First-principles data

With r²SCAN+U, we obtain for TiInF<sub>4</sub> (space group Cmc2<sub>1</sub>, orthorhombic) a computed E<sub>g</sub> (direct) of 1.83 eV.
Calculations on BeAlAsTe (space group R3m) with HSE06 yield a computed E<sub>g</sub> (direct) of 2.83 eV.
Measurements on NaSbO3 (R-3) find a band gap of 3.6 eV (ilmenite). With HSE06, we obtain for brizziite (NaSbO<sub>3</sub>) a computed E<sub>g</sub> (direct) of 4.86 eV.
Calculations on Cu20Fe2O13 (space group C2) with HSE06 yield a computed E<sub>g</sub> (direct) of 2.02 eV, a mass per unit volume of 5.57 g/cm³ and a formation energy with respect to competing phases of 34 meV per atom.
Calculations on Zr<sub>2</sub>NiO<sub>5</sub> (space group Pnma, orthorhombic) with r²SCAN+U yield a computed E<sub>g</sub> (direct) of 3.29 eV.
With r2SCAN, we obtain for TiGa<sub>2</sub>ZnO<sub>6</sub> (space group I2<sub>1</sub>2<sub>1</sub>2<sub>1</sub>, orthorhombic) a computed E<sub>g</sub> (direct) of 3.29 eV.
Calculations on AlSc<sub>2</sub>LaBa<sub>2</sub>O<sub>8</sub> (space group Pmc2<sub>1</sub>, orthorhombic) with HSE06 yield a computed E<sub>g</sub> (direct) of 5.00 eV.
With r2SCAN, we obtain for NbSnSrN<sub>3</sub> (space group P2<sub>1</sub>/m, monoclinic) a computed E<sub>g</sub> (direct) of 1.48 eV.